Computed values

Task: estimate the r²SCAN result for the 99 O atoms in amorphous In-Ga-Zn oxide (In:Ga:Zn = 1:2:1) (defect-free, quenched sample 8) (remark: such values missed their lab check; a learned potential made the glass).
Answer: mean absolute ¹⁷O NQCC (C_Q) over all O nuclei 3.94 MHz, magnitude of the ¹⁷O quadrupole coupling constant C_Q averaged over the 55 atoms with 3 metal nearest neighbors 5.07 MHz and magnitude of the ¹⁷O quadrupole coupling constant C_Q averaged over the 43 atoms with 4 metal nearest neighbors 2.48 MHz

Task: estimate the r²SCAN result for a complex of Si at the La position and Zr at the La position in A-La2O3 (charge +2, C1 but nearly Cs symmetry, local vibrational mode: the 2nd highest of 4 found about its light atoms) (remark: its lab check passed, but had no case like this).
Answer: vibrational frequency in the harmonic approximation 831 cm^-1 and harmonic frequency with the defect's ²⁸Si replaced by ³⁰Si 820 cm^-1

Task: estimate the HSE result for Si on S's site in Ge4Se3S (P-1) (an ordered alloy).
Answer: closest silicon–selenium distance, charge state +2 2.41 Å, off-center distance of the Si dopant, charge state +2 0.91 Å, closest silicon–germanium distance, charge state 0 2.45 Å, off-center distance of the Si dopant, charge state 0 0.60 Å, closest silicon–germanium distance, charge state -2 2.46 Å and off-center distance of the Si dopant, charge state -2 0.15 Å

Q: What does LAK ΔSCF on r2SCAN geometries give for a Zn atom (neighbours O at 1.95, 1.98 and 2.05 Å; H at 1.57 Å; nearest metal Zn at 2.63 Å; 1.57 Å from the defect) at an O vacancy with one H 2.2 Å away (charge -1; as H on metal; the missing O was bonded to 4 Zn; the metals nearest to the vacant site are Zn at 1.6 Å, Zn at 1.6 Å, Zn at 1.9 Å, Zn at 2.3 Å and Zn at 3.4 Å) in indium zinc oxide (amorphous, 1 In per 5 Zn) (remark: not checked against measurements; a learned potential made the glass; it may ionize in a larger cell; metals trap two of the electrons, and in HSE06 such forms are almost never as stable as charge +1; without the cell's charged background, about 0.2 eV higher per unit of positive charge)?
A: The Zn 2p core-level binding energy shift relative to the Zn average in the defect-free film is -0.03 eV.

Task: estimate the rev-vdW-DF2 result for CCH2CHC on Rh(211) with 5.6 preadsorbed O atoms per nm² (slab area 1.07 × 10⁻¹⁴ cm² per cell) (remark: the layer rearranges into a higher form than its reference, and a lower one may exist; the search may have missed a lower arrangement of the layer).
Answer: net Bader charge of the adsorbate -0.43 e, ΔΦ_ads -0.44 eV and maximum harmonic vibrational wavenumber of the adsorbate 3011 cm^-1

Q: What does r²SCAN give for a Ga dangling bond (back-bonds to two As and one O) near Al2O3 on In0.5Ga0.5As(001) with a cation-terminated surface (0.5 Å into the In0.5Ga0.5As from interface 1, the upper cation-terminated (001) face of In0.5Ga0.5As against Al2O3, total charge 0, reaction: among the atoms of Ga-H + HCl, a step that breaks Cl-H and forms In-Cl, Al-O and H-H) (remark: one path at one site in one model; the H2 is bound to the site; the start is hardly a minimum; not checked against measurements)?
A: The IS energy vs. isolated neutral passivated site + HCl(g) is -0.03 eV.

Q: What does PBE0-D3(BJ) on r2SCAN+rVV10 geometries give for the reaction Zr-O + H2 → Zr-H + H-O of one molecule with one Zr-O bond in Zr2Al2O7 in non-crystalline form (for one 2.16 Å Zr–O linkage taken as typical, its attacked Zr having 6 bonds to O and its outgoing O having 1 to Al and 2 to Zr, at 117° and 125° to the linkage) (remark: a learned potential made the glass; the attacked bond doesn't fully break)?
A: The calculated Γ-point band gap of the cell at the transition state is 5.71 eV and the calculated HOMO–LUMO gap of the product cell at Γ is 5.96 eV.

Task: estimate the ωB97M-V//ωB97X-D3(BJ) result for the oxidative addition Pt(CH2CHCH2)2(g) + SiHCl3(g) → PtH(CH2CHCH2)2(SiCl3)(g).
Answer: κ_Eck at 100 °C for the highest-lying TS 1, κ_Eck at 200 °C for the highest-lying TS 1, κ_Eck at 300 °C for the highest-lying TS 1 and κ_Eck at 400 °C for the highest-lying TS 1

Task: estimate the RPBE//r2SCAN+rVV10 result for the etch step (*N)2(*NH)SiCl + H2O(g) → (*N)2SiCl(OH)···*NH2 (H2O adding across the Si-N back bond (to *NH)) on β-Si3N4(0001) with 6.0 Cl and 6.0 NH per nm² (1.50 nm² cell) (remark: not checked against measurements).
Answer: adsorption energy of the pre-reaction complex (negative if exothermic) 0.03 eV and ΔE_rxn (separated reactants → product, best site found) 2.18 eV

Q: What does optB88-vdW on rev-vdW-DF2 geometries give for an ordered monolayer of the sulfonic acid C12H26O3S (R-SO3H → RSO3* + H*, R = dodecyl, H* on a surface anion) on clean rutile GeO2(110) (2-molecule cell, 3.74 molecules/nm²) (remark: this kind of calculation missed its lab check; sensitive to the slab's thickness; such changes were mostly too negative)?
A: The work function shift relative to the uncoated surface, from the vacuum potential step in the absence of band bending is -1.97 eV.

Task: estimate the HSE result for a complex of Cl at the O position and Sc at the Zr position in m-ZrO2 (charge +1, spin 1/2, on the O site with 3 Zr at a mean 2.09 Å, about C1 symmetry, nucleus: Cl with 3 O at 2.40 to 2.73 Å, 1 Sc at 2.41 Å and 3 Zr at 2.54 to 3.09 Å, part of the defect, 2.4 Å from the atom with the most spin) (remark: this charge is never the stable one; the isotropic part lacks core polarization; in a test radical the isotropic part was over 25% off the all-electron value).
Answer: a_iso(³⁵Cl) 66.1 MHz and anisotropic HFCC b for ³⁵Cl (A∥ = a_iso + 2b) 22.8 MHz

Task: estimate the r²SCAN result for Au at the Σ13 (320)[001] symmetric tilt grain boundary in fcc Cu (substituting for Cu 1.7 Å from the boundary plane, one solute atom per 0.69 nm²) (remark: this method missed its lab check).
Answer: E_seg relative to a substitutional site in bulk Cu (negative if bound) -0.27 eV

Q: What does PBE0-D3(BJ) on r2SCAN+rVV10 geometries give for the reaction Nb-O + H2S → Nb-SH + H-O of one molecule with one Nb-O bond in Nb2O5 in non-crystalline form (one scissile bond of 3.39 Å selected for a low-lying transition state, with 5 O around the target Nb and 2 Nb around the leaving O, whose other bonds are at 113° and 134° to it) (remark: not checked against measurements; a learned potential made the glass; other bonds change too; the search is unsure in glasses with a metal; counted from a lower form of the glass)?
A: The E(pre-reaction complex) − E(empty glass) − E(free molecule) is -0.26 eV.

Task: estimate the optB88-vdW//rev-vdW-DF2 result for the reaction AlH(CH3)2Cl* → Al(CH3)2Cl* + H* on Al/Cu-terminated θ-CuAl2(101) (remark: the same calculation in rev-vdW-DF2 missed its lab check; a bond is so stretched that an adsorbate may be little more than its pieces; no saddle was found on the path).
Answer: maximum energy along the proposed reaction path, relative to the adsorbed reactant 0.27 eV

Q: What does HSE06 ΔSCF on r2SCAN+rVV10 geometries give for a surface Ti atom (bonded to 5 O, and to Br of the adsorbate; 2.4 Å below the adsorbate-free surface's top heavy atom) beside reacted HBr (split into Br (on Ti) and H (on O)) on chlorinated rutile TiO2(110), with 2.6 terminal Cl and 2.6 bridging Cl per nm² (surface coverage 0.87 nm⁻²) (remark: its lab check passed, but had no case like this; its calibration, in a metal, may not carry over; other products may be lower; less sure, as electrons probably drifted into a level that the hole pulls down; less sure for a transition metal in a compound)?
A: The Ti 2p3/2 binding energy (referenced to the vacuum level of the adsorbate-free surface, calibrated to one measured line) is 464.49 eV.

Task: estimate the rev-vdW-DF2 result for IrO(hfac)(a) → IrO(a) + hfac(a) on the iridium (100) surface (hfac: hexafluoroacetylacetonate) (remark: the saddle is mainly another motion than the bond's breaking).
Answer: length of the breaking Ir-O bond in the transition state 2.13 Å, imaginary frequency of the transition state (magnitude, rigid slab) 108 cm^-1, net Bader charge of the adsorbate at the transition state -1.05 e and zero-point energy correction to the forward activation energy -0.01 eV